Y$_5$P$_4$Sb in R$\bar{3}$m, #166 by PET-OMAD-S (machine-learned potential) => elastic constant C$_{44}$ 71.64 GPa, ν$_H$ 0.236, longitudinal sound velocity v$_l$ (polycrystalline) 5.524 km/s, shear sound speed (polycrystalline) 3.249 km/s, Debye temperature from elastic constants 376.0 K
Cs2MoCl4IBr in I4mm by MACE-MPA-0 (machine-learned potential) => elastic constant C$_{44}$ 2.93 GPa, ν$_H$ 0.266, longitudinal sound velocity v$_l$ (polycrystalline) 1.718 km/s, shear sound speed (polycrystalline) 0.970 km/s, Debye temperature from elastic constants 95.54 K